| crystal | symmetry | system | measured | theory | result |
|---|---|---|---|---|---|
| AlNTa3 | Cmcm, no. 63 | - | - | r2SCAN | calculated density 13.44 g cm⁻³; energy relative to competing phases 74 meV atom⁻¹; atomisation energy per atom 7.14 eV atom⁻¹; DOS(E_F) 0.42 per eV per atom |
| FeSi2 | P6222 | no spin | FeSi2 (β, Cmce): density = 4.94 g/cm³ (X-ray) | r²SCAN+rVV10 | calculated density 5.52 g cm⁻³; atomisation energy per atom 4.78 eV atom⁻¹; DOS(E_F) 0.667 per eV per atom |